Computed values

Q: What does HSE06 hybrid DFT give for Al substituting for Ga in Sr2ScGaO5 (Cm) (1 in 4)?
A: The calculated maximum gap around the Fermi energy is 4.587 eV and the calculated HOMO-LUMO gap is 4.587 eV.

Task: estimate the r²SCAN+SOC result for AlHf4P (I422).
Answer: calculated band-gap energy 0.00 eV

Task: estimate the HSE06 hybrid DFT result for a neutral Se vacancy (site 1 of 2) in CdSn5Se6 (C2/m) (36-atom cell).
Answer: calculated maximum gap around the Fermi energy 0.407 eV and calculated HOMO-LUMO gap 0.407 eV

Q: What does r2SCAN meta-GGA give for the (001) face of Al2Sc3Zn4 (C2/m) (slab thickness = 14.5 Å)?
A: The mean distance to the closest neighbouring atom is 2.630 angstrom, the film thickness t from the outermost nuclear positions is 12.45 angstrom and the minimum atomic pair distance r_min is 2.489 angstrom.

Task: estimate the DFT (PBEsol) result for Co3Se4 (I41/amd).
Answer: near-Fermi-level density of states (DOS, window half-width ≈ 0.4 eV) 0.676 states/eV per atom

Q: What does HSE06 hybrid DFT give for the (010) surface of Ti2HfMoC4 (C2/m) (7.7 Å film)?
A: The work function φ is 3.74 eV.

Q: What does DFT (PBEsol) give for the (11-20) face of BaGaHSn (P3m1) (slab thickness = 9.0 Å)?
A: The E_vac − E_CBM is 3.44 eV.

Task: estimate the SevenNet-0 (machine-learned potential) result for a neutral titanium vacancy defect (Vac_Ti) (next to 6 Au, 6 Ti and 2 Zr) in ordered Zr0.25Ti0.75Au (P4mm) (vs. pure elements, 32 atoms/cell).
Answer: E_f 1.64 eV